DFT results

compound; system; method; remark; molecular adsorption energy (negative if bound) [eV]
methylated amorphous SiO2 (a model of SiOCH), with 2.8 Si-CH3 and 1.4 OH per nm²; imidazole adsorbed, 1.45 nm² cell; rev-vdW-DF2//r²SCAN+rVV10; "not checked against measurements; one patch of a glass that a learned potential made; the slab may have a lower form"; -1.04